Simulation summary

hexagonal BaCsSb [P63/mmc, no. 194] / vdW-DF-C09 / bulk elastic modulus 26 GPa
trigonal MgCaSrH6 [P-3m1, no. 164], superlattice with a 2 + 2 repeat / DFT-PBEsol / bulk elastic modulus 51 GPa
trigonal Bi2HgAgSr2 [P3m1, no. 156], superlattice with a 2 + 2 repeat / PET-MAD-S 1.6 (machine-learned potential) / bulk elastic modulus 36 GPa
monoclinic Ni2PtPdGe2 [P21/m, no. 11], superlattice with a 2 + 2 repeat / PET-OMat-S (machine-learned potential) / bulk elastic modulus 171 GPa
orthorhombic ordered Sn0.5Ge0.5O2 [Cmmm, no. 65], superlattice with a 1 + 1 repeat / DFT-PBEsol / bulk elastic modulus 210 GPa
orthorhombic Cu2PbO3 [Pmmn, no. 59] / DFT-PBEsol / bulk elastic modulus 57 GPa
rhombohedral CuGeAsS [R3m, no. 160] / MACE-MPA-0 (machine-learned potential) / bulk elastic modulus 61 GPa
Cd2SeS [P3m1], 2 + 2 superlattice / PET-OMAD-S (machine-learned potential) / bulk elastic modulus 55 GPa
hexagonal Ni3Pd [P63/mmc, no. 194] / EAM (force field) / bulk elastic modulus 147 GPa
orthorhombic Ni2W [Cmcm, no. 63] / SevenNet-0 (machine-learned potential) / bulk elastic modulus 280 GPa
tetragonal Ga8La2MgCa [P-4m2, no. 115], superlattice with a 1 + 1 repeat / DFT-PBEsol / bulk elastic modulus 63 GPa
CaIrPtSiGe [P21/m], 2 + 2 superlattice / SevenNet-0 (machine-learned potential) / bulk elastic modulus 123 GPa